Cu<sub>2</sub>LiNaTe<sub>2</sub> (P-3m1, #164); PET-OMAD-S (machine-learned potential); volume: 21 Å3/atom